- Ba2LaO3 (Immm): DFT (r2SCAN) theoretical band gap Eg 0.00 eV
- zinc metasilicate (ZnSiO3) (P4/mbm, tetragonal): hybrid DFT (HSE06) theoretical band gap Eg 4.76 eV
- Ta2WO8 (Cmm2, orthorhombic): hybrid DFT (HSE06) theoretical band gap Eg 3.24 eV
- Sr2YSbO6 (Fm-3m, cubic): r2SCANh theoretical band gap Eg 5.54 eV